Simulation summary

Q: What does HSE give for Cu3MgFe2O8 (No. 166)?
A: The sizes of the largest moments within atomic spheres (Fe) is 3.93 μB, the sizes of the largest moments within atomic spheres (Cu) is 1.03 μB and the sizes of the largest moments within atomic spheres (O) is 0.15 μB.

Q: What does HSE06+SOC give for Bi2Sn3Te2S4 (No. 166)?
A: The undoped Seebeck coefficient (300 K) is -3 μV/K and the undoped Seebeck coefficient (900 K) is 9 μV/K.

Task: estimate the r2SCAN+rVV10 with HSE06 band edges result for chlorine on the oxygen site (Cl(O)) in Ba3Sb2O (No. 55) (in the growth limit that most favours this defect) (remark: further charges may be stable).
Answer: formation energy with Fermi level in mid gap 0.12 eV

Task: estimate the r2SCAN+SOC result for La2CoIr4P3 (No. 115).
Answer: magnetic anisotropy constant 0.31 MJ/m³ and magnetic anisotropy energy 0.33 meV per magnetic atom

Task: estimate the r2SCAN+rVV10 shifted to the HSE06 gap result for C15H10O2 (No. 2).
Answer: Abbe number 4.3

Task: estimate the r²SCAN result for a neutral silicon monovacancy (V(Si)) in wurtz-stannite Cu2HgSiSe4 (Si-rich) (remark: ends as Cu on Si's site beside a vacancy of Cu).
Answer: defect formation energy 1.49 eV

Q: What does r2SCAN with HSE06 band edges give for potassium on the barium site (K(Ba)) in Ba2Y2O5 (No. 12) (in the growth limit that most favours this defect)?
A: The formation energy with Fermi level in mid gap is -0.41 eV.

Task: estimate the r²SCAN result for ekanite (Ca2ThSi8O20) (T = 300 K).
Answer: frequency below which heat is carried (50%) 111 cm-1

Q: What does r²SCAN give for a Tb/AlGaN2(000-1) Schottky contact?
A: The interface energy is -2.12 J/m².

Q: What does r2SCAN with HSE06 band edges give for praseodymium on the barium site (Pr(Ba)) in BaSi(PO4)2 (No. 12)?
A: The unpaired electrons outside 4f shells (charge -3) is 2.

Q: What does r²SCAN give for NaMgIrO4 (No. 74)?
A: The field gradient Vzz (Ir) is 8.59 ×10²¹ V/m², the field gradient's asymmetry (Ir) is 0.65, the quadrupole coupling size (Ir) is 169 MHz and the highest NQR line (Ir) is 90.5 MHz.

Q: What does DD-RSH-CAM give for a titanium interstitial defect (Ti(i)) in baddeleyite (ZrO2)?
A: The emission width at 300 K (hole capture at charge +3) is 0.78 eV.

Q: What does DD-RSH-CAM give for interstitial H in Al4SbAs3 (P-43m)?
A: The transition level above valence band (+1/-1) is 0.77 eV and the transition level below conduction band (+1/-1) is 0.71 eV.

Q: What does r²SCAN give for the 193Ir Mössbauer spectrum of Cs3K2IrO6 (No. 12)?
A: The quadrupole splitting (Ir) is -1.72 mm/s, the field gradient Vzz (Ir) is -10.8 ×10²¹ V/m² and the field gradient's asymmetry (Ir) is 0.46.

Task: estimate the r²SCAN result for Sr2SnRuO6 (No. 225).
Answer: Neel temperature 20 K

Q: What does r²SCAN give for the 197Au Mössbauer spectrum of La3Au2Sn4 (No. 12)?
A: The quadrupole splitting (Au) is 2.31 mm/s, the field gradient Vzz (Au) is 21.5 ×10²¹ V/m² and the field gradient's asymmetry (Au) is 0.30.

Task: estimate the r²SCAN result for Mg2Ir3Zn (No. 194).
Answer: field gradient Vzz (Ir) -28.2 ×10²¹ V/m² and field gradient's asymmetry (Ir) 0.15

Q: What does r2SCAN+SOC give for CoNi2PdN (No. 123)?
A: The magnetic anisotropy constant is -1.37 MJ/m³ and the magnetic anisotropy energy is -0.15 meV per magnetic atom.

Task: estimate the r2SCAN with HSE06 band edges result for antimony on the tin site (Sb(Sn)) in In2SnO5 (No. 63) (in the growth limit that most favours this defect).
Answer: formation energy with Fermi level in mid gap -1.36 eV

Task: estimate the r2SCAN+U result for CaCoSi4O10 (Ccce) (at 300 K).
Answer: median lifetime (heat carriers along the best direction) 0.84 ps

Task: estimate the r²SCAN result for amorphous Sr0.7Hf0.3O1.3 on monolayer MoS2 (remark: a learned potential made the glass; this method failed its lab check).
Answer: insulator density 5.565 g/cm³ and insulator's optical permittivity 3.302

Task: estimate the r²SCAN result for PuOs2 (No. 227).
Answer: field gradient Vzz (Os) -27.6 ×10²¹ V/m², field gradient's asymmetry (Os) 0.00, quadrupole coupling size (Os) 573 MHz and highest NQR line (Os) 287 MHz

Task: estimate the r²SCAN result for LaPtGa3 (I-4m2).
Answer: field gradient Vzz (Pt) -12.6 ×10²¹ V/m² and field gradient's asymmetry (Pt) 0.00

Q: What does HSE give for a hydrogen interstitial defect (H(i)) in Cu2CdSiSe2S2 (No. 5)?
A: The transition level above valence band (+1/-1) is 1.04 eV and the transition level below conduction band (+1/-1) is 0.82 eV.

Q: What does r²SCAN give for Mn2NiPt9 (P4/mmm)?
A: The field gradient Vzz (Mn) is -0.11 ×10²¹ V/m², the quadrupole coupling size (Mn) is 0.849 MHz, the highest NQR line (Mn) is 0.255 MHz, the field gradient Vzz (Ni) is 5.65 ×10²¹ V/m² and the field gradient's asymmetry (Ni) is 0.00.

Task: estimate the r2SCAN+SOC result for FeNiB (No. 62).
Answer: magnetic anisotropy constant 0.27 MJ/m³, magnetic anisotropy energy 0.046 meV per magnetic atom, magnetic anisotropy field 0.56 T, magnetic hardness parameter 0.48 and bound on the energy product 290 kJ/m³

Q: What does r²SCAN give for CaMgAu (No. 129)?
A: The field gradient's asymmetry (Au) is 0.00, the quadrupole coupling size (Au) is 62.8 MHz and the highest NQR line (Au) is 31.4 MHz.

Q: What does r²SCAN give for Zr2OsPtSb2 (I-42d)?
A: The quadrupole coupling size (Os) is 23.0 MHz and the highest NQR line (Os) is 11.5 MHz.

Task: estimate the r2SCAN+rVV10 result for SrSn3S4 (No. 6).
Answer: vibrational free energy (200 K) -1 meV/atom

Task: estimate the r2SCAN+SOC result for FeCuSb2 (No. 164).
Answer: orbital moments (spins along [0.50 1 −0.34], Fe) 0.092 μB, orbital moments (spins along [0.50 1 −0.34], Sb) 0.001 μB and orbital moments (spins along a, Sb) -0.002 μB

Task: estimate the r2SCAN with HSE06 band edges result for niobium on the tungsten site (Nb(W)) in monoclinic Sr2ZnWO6 (in the growth limit that most favours this defect) (remark: further charges may be stable; The perfect crystal gains by a distortion that a defect or a carrier set off in another calculation, so it is probably unstable at 0 K, and these numbers are for the undistorted form).
Answer: formation energy with Fermi level at valence band top (charge -1) 2.28 eV

Q: What does r²SCAN give for IrAu2Zn3 (No. 65)?
A: The field gradient Vzz (Ir) is 13.8 ×10²¹ V/m², the field gradient's asymmetry (Ir) is 0.10, the quadrupole coupling size (Ir) is 271 MHz and the highest NQR line (Ir) is 136 MHz.